First-principles data

aqueous [Co(C6H4O7)(H2O)3]⁻, octahedral, singlet, ligand bound by 1 alcohol O and 2 carboxyl O; ligand, in any protonation state: citrate / B3LYP-D4/C-PCM with no outer waters / bond length between Co and the ligand's alcohol O 1.813 Å / shortest distance from Co to a coordinated carboxyl O atom 1.864 Å / longest Co–O(carboxyl) bond length 1.892 Å / shortest bond distance between cobalt and an aqua ligand 1.970 Å / d_max(Co–OH2) 2.002 Å